{"compound": "amorphous Ga-Zn mixed oxide with a molar Ga-to-Zn ratio of 1:2", "system": "Zn atom (bonded to 4 O; 3.78 Å from the defect) at an O vacancy (charge 0; the missing O was bonded to 2 Ga and 2 Zn; nearest metals Ga at 1.5 Å, Zn at 1.5 Å, Ga at 1.9 Å, Zn at 2.9 Å and Ga at 3.5 Å)", "method": "LAK on r2SCAN geometries", "remark": "such values missed their lab check; a learned potential made the glass", "quadrupole coupling C_Q of ⁶⁷Zn [MHz]": 32.8}
{"compound": "amorphous multicomponent oxide with In, Ga and Zn cations in a mole ratio of 3:2:1", "system": "Zn atom (bonded to 4 O at 1.89 to 2.05 Å), defect-free quenched configuration #8", "method": "r2SCAN with semicore states", "remark": "such values missed their lab check; a learned potential made the glass", "quadrupole coupling C_Q of ⁶⁷Zn [MHz]": -23.6}
{"compound": "amorphous multicomponent oxide with In, Ga and Zn cations in a mole ratio of 5:1:6", "system": "Zn atom (bonded to 4 O at 1.88 to 2.06 Å), defect-free quenched configuration #5", "method": "LAK on r2SCAN geometries", "remark": "such values missed their lab check; a learned potential made the glass", "quadrupole coupling C_Q of ⁶⁷Zn [MHz]": -25.9}
{"compound": "amorphous In-Ga-Zn oxide (In:Ga:Zn = 2:3:1)", "system": "Zn atom (bonded to 5 O; to 4 O without the defect; 2.42 Å from the defect) at interstitial H (charge -1; as a hydroxyl; nearest metals Zn at 2.3 Å, Zn at 2.4 Å, Ga at 2.5 Å, Ga at 2.6 Å and Zn at 2.7 Å)", "method": "HSE06 on r2SCAN geometries", "remark": "such values missed their lab check; a learned potential made the glass; metals trap two of the electrons, and in HSE06 such forms are almost never as stable as charge +1", "quadrupole coupling C_Q of ⁶⁷Zn [MHz]": -11.5}
{"compound": "amorphous multicomponent oxide with In, Ga and Zn cations in a mole ratio of 1:1:4", "system": "Zn atom (bonded to 4 O; 3.18 Å from the defect) at an O vacancy holding one H (charge -1; as H on metal; the missing O was bonded to 1 Ga and 2 Zn; nearest metals Zn at 1.4 Å, Ga at 1.8 Å, Zn at 2.0 Å, Zn at 3.4 Å and In at 3.6 Å)", "method": "LAK on r2SCAN geometries", "remark": "such values missed their lab check; a learned potential made the glass; it may ionize in a larger cell; metals trap two of the electrons, and in HSE06 such forms are almost never as stable as charge +1", "quadrupole coupling C_Q of ⁶⁷Zn [MHz]": -12.8}
{"compound": "amorphous Ga-Zn mixed oxide with a molar Ga-to-Zn ratio of 1:5", "system": "Zn atom (bonded to 4 O; 3.49 Å from the defect) at an O vacancy holding two H (charge 0; as two H on metals; the missing O was bonded to 4 Zn; nearest metals Zn at 2.0 Å, Zn at 2.1 Å, Zn at 2.4 Å, Zn at 2.8 Å and Zn at 2.9 Å)", "method": "HSE06 on r2SCAN geometries", "remark": "such values missed their lab check; a learned potential made the glass; includes a lasting rearrangement of the glass", "quadrupole coupling C_Q of ⁶⁷Zn [MHz]": -38.4}
{"compound": "amorphous In-Zn mixed oxide with a molar In-to-Zn ratio of 2:1", "system": "Zn atom (bonded to 4 O at 1.90 to 2.02 Å) (the higher in coupling of 2 such), defect-free quenched configuration #8", "method": "r2SCAN with semicore states", "remark": "such values missed their lab check; a learned potential made the glass", "quadrupole coupling C_Q of ⁶⁷Zn [MHz]": 20.6}
{"compound": "amorphous In-Zn mixed oxide with a molar In-to-Zn ratio of 1:1", "system": "Zn atom (bonded to 4 O at 1.88 to 2.10 Å), defect-free quenched configuration #7", "method": "r2SCAN with semicore states", "remark": "such values missed their lab check; a learned potential made the glass", "quadrupole coupling C_Q of ⁶⁷Zn [MHz]": -22.7}
{"compound": "amorphous Ga-Zn oxide (Ga:Zn = 2:1)", "system": "Zn atom (bonded to 4 O; 3.88 Å from the defect) at an O vacancy holding one H (charge -1; as H on metal; the missing O was bonded to 3 Ga; nearest metals Ga at 1.2 Å, Ga at 1.8 Å, Ga at 2.8 Å, Ga at 2.9 Å and Zn at 3.5 Å)", "method": "HSE06 on r2SCAN geometries", "remark": "such values missed their lab check; a learned potential made the glass; metals trap two of the electrons", "quadrupole coupling C_Q of ⁶⁷Zn [MHz]": -19.8}
{"compound": "amorphous In-Zn oxide (In:Zn = 1:2)", "system": "Zn atom (bonded to 4 O; to 5 O without the defect; 2.35 Å from the defect) at an O vacancy holding two H (charge +2; as one H on metal and a hydroxyl; the missing O was bonded to 2 In and 2 Zn; nearest metals Zn at 1.9 Å, In at 2.4 Å, Zn at 2.7 Å, In at 2.7 Å and Zn at 3.1 Å)", "method": "r2SCAN meta-GGA", "remark": "such values missed their lab check; a learned potential made the glass", "quadrupole coupling C_Q of ⁶⁷Zn [MHz]": 20.5, "field-gradient asymmetry η": 0.79}
{"compound": "amorphous Ga-Zn oxide (Ga:Zn = 5:1)", "system": "Zn atom (bonded to 5 O; 3.19 Å from the defect) at an O vacancy with one H 2.9 Å away (charge -1; as H on metal; the missing O was bonded to 3 Ga; the metals nearest to the vacant site are Ga at 1.6 Å, Ga at 1.6 Å, Ga at 2.1 Å, Ga at 3.4 Å and Ga at 3.4 Å)", "method": "r2SCAN meta-GGA", "remark": "such values missed their lab check; a learned potential made the glass; metals trap two of the electrons", "quadrupole coupling C_Q of ⁶⁷Zn [MHz]": 17.3, "field-gradient asymmetry η": 0.89}
{"compound": "amorphous In-Zn mixed oxide with a molar In-to-Zn ratio of 1:5", "system": "Zn atom (bonded to 4 O; 3.18 Å from the defect) at interstitial H (charge +1; as a hydroxyl; nearest metals Zn at 2.3 Å, Zn at 2.4 Å, Zn at 2.6 Å, Zn at 2.7 Å and Zn at 2.8 Å)", "method": "r2SCAN meta-GGA", "remark": "such values missed their lab check; a learned potential made the glass; includes a lasting rearrangement of the glass; the sign means little, as η is near 1", "quadrupole coupling C_Q of ⁶⁷Zn [MHz]": 15.2, "field-gradient asymmetry η": 0.97}
{"compound": "amorphous multicomponent oxide with In, Ga and Zn cations in a mole ratio of 2:1:3", "system": "Zn atom (neighbours O at 1.94, 1.98 and 2.01 Å; H at 1.67 Å; nearest metal Zn at 2.79 Å; 1.67 Å from the defect) at an O vacancy holding one H (charge +1; as H on metal; the missing O was bonded to 1 In and 2 Zn; nearest metals Zn at 1.8 Å, In at 2.0 Å, Zn at 2.6 Å, Zn at 3.4 Å and Zn at 3.4 Å)", "method": "HSE06 on r2SCAN geometries", "remark": "such values missed their lab check; a learned potential made the glass", "quadrupole coupling C_Q of ⁶⁷Zn [MHz]": 25.0, "field-gradient asymmetry η": 0.16}
{"compound": "melt-quenched amorphous InGaZnO4 (quench rate 3 K/ps)", "system": "Zn atom (bonded to 4 O; 3.27 Å from the defect) at an O vacancy holding one H (charge -1; as H on metal; the missing O was bonded to 2 In and 1 Zn; nearest metals In at 1.8 Å, In at 1.9 Å, Zn at 2.2 Å, Ga at 3.3 Å and Zn at 3.5 Å)", "method": "r2SCAN meta-GGA", "remark": "such values missed their lab check; a learned potential made the glass; it may ionize in a larger cell; metals trap two of the electrons, and in HSE06 such forms are almost never as stable as charge +1", "quadrupole coupling C_Q of ⁶⁷Zn [MHz]": 28.2, "field-gradient asymmetry η": 0.78}
{"compound": "amorphous In-Zn mixed oxide with a molar In-to-Zn ratio of 5:1", "system": "Zn atom (bonded to 4 O; to 5 O without the defect; 2.84 Å from the defect) at interstitial H (charge +1; as a hydroxyl; nearest metals In at 2.6 Å, In at 2.6 Å, In at 2.6 Å, In at 2.8 Å and Zn at 2.8 Å)", "method": "r2SCAN meta-GGA", "remark": "such values missed their lab check; a learned potential made the glass; includes a lasting rearrangement of the glass", "quadrupole coupling C_Q of ⁶⁷Zn [MHz]": -22.2, "field-gradient asymmetry η": 0.25}
{"compound": "amorphous In-Ga-Zn oxide (In:Ga:Zn = 1:4:1)", "system": "Zn atom (bonded to 5 O at 1.99 to 2.29 Å), defect-free, quenched sample 6", "method": "LAK on r2SCAN geometries", "remark": "such values missed their lab check; a learned potential made the glass", "quadrupole coupling C_Q of ⁶⁷Zn [MHz]": 15.8}
{"compound": "amorphous In-Zn mixed oxide with a molar In-to-Zn ratio of 1:3", "system": "Zn atom (bonded to 4 O; 1.99 Å from the defect) at an O vacancy (charge +2; the missing O was bonded to 4 Zn; nearest metals Zn at 1.8 Å, Zn at 1.9 Å, Zn at 2.0 Å, Zn at 2.1 Å and Zn at 3.0 Å)", "method": "HSE06 on r2SCAN geometries", "remark": "such values missed their lab check; a learned potential made the glass", "quadrupole coupling C_Q of ⁶⁷Zn [MHz]": -14.7}
{"compound": "amorphous multicomponent oxide with In, Ga and Zn cations in a mole ratio of 1:3:2", "system": "Zn atom (bonded to 4 O; 3.92 Å from the defect) (the lower in coupling of 2 such) at an O vacancy holding one H (charge +1; as H on metal; the missing O was bonded to 1 Ga and 3 Zn; nearest metals Zn at 1.9 Å, Zn at 1.9 Å, Ga at 2.4 Å, Zn at 3.0 Å and Ga at 3.4 Å)", "method": "r2SCAN meta-GGA", "remark": "such values missed their lab check; a learned potential made the glass; the sign means little, as η is near 1", "quadrupole coupling C_Q of ⁶⁷Zn [MHz]": -19.7, "field-gradient asymmetry η": 0.99}
{"compound": "amorphous Ga-Zn mixed oxide with a molar Ga-to-Zn ratio of 1:1", "system": "Zn atom (bonded to 4 O; 4.00 Å from the defect) at an O vacancy (charge 0; the missing O was bonded to 2 Ga and 1 Zn; nearest metals Ga at 1.5 Å, Ga at 1.6 Å, Zn at 2.3 Å, Zn at 3.3 Å and Ga at 3.6 Å)", "method": "HSE06 on r2SCAN geometries", "remark": "such values missed their lab check; a learned potential made the glass", "quadrupole coupling C_Q of ⁶⁷Zn [MHz]": -23.0}
{"compound": "amorphous multicomponent oxide with In, Ga and Zn cations in a mole ratio of 1:3:6", "system": "Zn atom (bonded to 4 O at 1.93 to 1.97 Å), defect-free quenched configuration #7", "method": "LAK on r2SCAN geometries", "remark": "such values missed their lab check; a learned potential made the glass", "quadrupole coupling C_Q of ⁶⁷Zn [MHz]": 10.2}
{"compound": "amorphous multicomponent oxide with In, Ga and Zn cations in a mole ratio of 5:1:3", "system": "Zn atom (bonded to 5 O at 1.99 to 2.20 Å), defect-free quenched configuration #5", "method": "LAK on r2SCAN geometries", "remark": "such values missed their lab check; a learned potential made the glass; the sign means little, as η is near 1", "quadrupole coupling C_Q of ⁶⁷Zn [MHz]": -18.0}
{"compound": "amorphous multicomponent oxide with In, Ga and Zn cations in a mole ratio of 4:1:1", "system": "Zn atom (bonded to 4 O; 3.59 Å from the defect) at interstitial H (charge -1; as a hydroxyl; nearest metals In at 2.4 Å, Ga at 2.5 Å, In at 2.5 Å, In at 2.6 Å and Zn at 2.7 Å)", "method": "LAK on r2SCAN geometries", "remark": "such values missed their lab check; a learned potential made the glass; it may ionize in a larger cell; metals trap two of the electrons, and in HSE06 such forms are almost never as stable as charge +1; includes a lasting rearrangement of the glass", "quadrupole coupling C_Q of ⁶⁷Zn [MHz]": 8.4}
{"compound": "amorphous multicomponent oxide with In, Ga and Zn cations in a mole ratio of 1:1:2", "system": "Zn atom (bonded to 4 O at 1.90 to 2.07 Å), defect-free quenched configuration #7", "method": "LAK on r2SCAN geometries", "remark": "such values missed their lab check; a learned potential made the glass", "quadrupole coupling C_Q of ⁶⁷Zn [MHz]": 31.6}
{"compound": "amorphous multicomponent oxide with In, Ga and Zn cations in a mole ratio of 1:2:1", "system": "Zn atom (bonded to 4 O; 2.82 Å from the defect) at an O vacancy holding two H (charge 0; as two H on metals; the missing O was bonded to 2 Ga and 1 Zn; nearest metals Zn at 1.7 Å, Ga at 1.9 Å, Ga at 2.1 Å, Ga at 3.1 Å and Zn at 3.3 Å)", "method": "r2SCAN meta-GGA", "remark": "such values missed their lab check; a learned potential made the glass", "quadrupole coupling C_Q of ⁶⁷Zn [MHz]": 18.7, "field-gradient asymmetry η": 0.89}